## non-crystalline InGaZnO4, O atom (bonded to 2 Ga and 1 Zn; to 2 Ga and 2 Zn without the defect; 2.24 Å from the defect) at an O vacancy (charge +2; the missing O was bonded to 2 Ga and 1 Zn; nearest metals Zn at 1.8 Å, Ga at 2.2 Å, Ga at 2.3 Å, Zn at 2.9 Å and Zn at 3.4 Å)
r²SCAN results
remark: such values missed their lab check; a learned potential made the glass
¹⁷O C_Q: 5.30 MHz
asymmetry parameter of the nuclear quadrupole interaction: 0.15